crystal  symmetry  method  result
zinc-blende Ge$_{0.5}$Si$_{0.5}$  -  r2SCAN, at 300 K with vibrations  volume at 300 K with vibrations by r2SCAN 21.46 Å³ per atom
Ag$_{3}$IBr$_{3}$Cl  #39  r2SCAN+rVV10  formation energy -0.36 eV/atom
SbB$_{3}$O$_{6}$  #5  r2SCAN+rVV10  net magnetic moment 0.00 μB/atom
TiWO2F6  Amm2  r2SCAN+rVV10  lowest optical vibration 76 cm⁻¹; highest vibration at Γ, with the longitudinal shift 1062 cm⁻¹; total width of the hyperbolic ranges 772 cm⁻¹